DFT results

cubic diamond (C), defect pair of a substitutional Mg dopant and a substitutional Si dopant, charge -1, spin 1/2, about Cs symmetry, nucleus: C with 4 C at 1.55 to 1.58 Å, 2.56 Å from the atom with the most spin, mean of 2 alike by PBEsol on HSE06 geometries => isotropic HFCC for ¹³C 17.2 MHz, b(¹³C) (where A∥ = a + 2b) 1.37 MHz, integrated spin magnetization in the atom's Voronoi volume 0.012 electrons
3C-SiC [F-43m], Ir dopant on a Si site, 3C polytype, charge 0, spin 1/2, about Cs symmetry, nucleus: C with 3 Si at 1.87 to 1.91 Å and 1 Ir at 2.00 Å, 2.0 Å from the atom with the most spin by PBEsol on HSE06 geometries (remark: probably depends on the cell's size) => isotropic HFCC for ¹³C -0.19 MHz, b(¹³C) (where A∥ = a + 2b) 3.47 MHz, integrated spin magnetization in the atom's Voronoi volume 0.038 electrons